Interstitial hydrogen in MgHg3S4 in P-43m was studied in the study of a defect in DD-RSH-CAM (with r2SCAN+rVV10's lattice and size correction), where its DD-RSH-CAM formation energy of H_i⁺ at the VBM referenced to H2 gas equals -0.34 eV.